Simulation summary

r²SCAN gives AgZnF6 in No. 148 a zz component of the Ag electric-field-gradient tensor in its principal axis system of -14.8 ×10²¹ V/m², an Ag-site field-gradient asymmetry parameter of 0.24, a zz component of the Zn electric-field-gradient tensor in its principal axis system of -3.71 ×10²¹ V/m², a Zn-site field-gradient asymmetry parameter of 0.43, a Zn quadrupolar coupling magnitude of 10.9 MHz and a frequency of the uppermost Zn NQR line of 3.17 MHz.

r²SCAN predicts that Tl2GaPaF8 in I-4m2 has an in-plane electron effective mass m*ab of 37 m_0 and a conduction-band effective mass along c of 47 m_0.

r²SCAN predicts that K2NaO(NO2) in No. 108 has an average Bader charge of K of 0.82 e, an average Bader charge of Na of 0.85 e, an average Bader charge of N of 0.42 e and an average Bader charge of O of -0.97 e.

r²SCAN+rVV10 gives ordered RbBr0.625Cl0.375 in No. 166 an electron effective mass of 0.40 m_0.

r²SCAN gives Zr6PtGa in No. 200 an interband part of Im ε(ω) at a photon energy of 3 eV of 11 and an interband part of Im ε(ω) at a photon energy of 5 eV of 8.1.

r²SCAN gives MnCrN2 in No. 122 a Drude plasma energy ħΩ_p of 1.48 eV, a root-mean-square Fermi velocity of 2.59 ×10⁵ m/s, a figure of merit ρ0λ of 61.0 ×10⁻¹⁶ Ω m², a smallest principal plasma frequency of 1.39 eV, a Drude plasma energy (maximum over directions) of 1.52 eV and an electrical resistivity times electron mean free path (ρ·λ) for transport along the best axis of 57.9 ×10⁻¹⁶ Ω m².

r²SCAN gives Mo3PtGaN in No. 198 a Drude plasma energy ħΩ_p of 1.17 eV, a root-mean-square Fermi velocity of 1.21 ×10⁵ m/s and a figure of merit ρ0λ of 47.3 ×10⁻¹⁶ Ω m².

r²SCAN gives Sc3Ga2Ge3 in No. 108 a Sc-3d N(EF) per eV per Sc atom of 0.56, a Ga-4s N(EF) per eV per Ga atom of 0.074, a Ga-4p N(EF) per eV per Ga atom of 0.22, a Ge-4s N(EF) per eV per Ge atom of 0.028 and a Ge-4p N(EF) per eV per Ge atom of 0.37.

r²SCAN shifted to the HSE06 gap gives CsIrHF6 in P1 a n∞ of 1.55, an optical permittivity ε_opt of 2.41, a refractive index at 589 nm of 1.60, a Δn (long-wavelength limit) of 0.082, a birefringence at 589 nm of 0.137 and a direct absorption edge (α = 1 μm⁻¹) of 2.26 eV.

r²SCAN predicts that melilite-type Sr2MnGe2OS6 has a B0 of 46 GPa.

r²SCAN predicts that Na2IrCuH6 in No. 164 has a zz component of the Na electric-field-gradient tensor in its principal axis system of 1.33 ×10²¹ V/m², a Na-site field-gradient asymmetry parameter of 0.00, a Na quadrupolar coupling magnitude of 3.35 MHz, a frequency of the uppermost Na NQR line of 1.67 MHz, a zz component of the Cu electric-field-gradient tensor in its principal axis system of -10.7 ×10²¹ V/m² and a Cu-site field-gradient asymmetry parameter of 0.00.

r²SCAN gives YV6Ge6 in No. 191 a Drude plasma energy ħΩ_p of 2.36 eV, a root-mean-square Fermi velocity of 3.45 ×10⁵ m/s, a figure of merit ρ0λ of 31.6 ×10⁻¹⁶ Ω m², a smallest principal plasma frequency of 1.34 eV, a Drude plasma energy (maximum over directions) of 2.73 eV and an electrical resistivity times electron mean free path (ρ·λ) for transport along the best axis of 24.2 ×10⁻¹⁶ Ω m².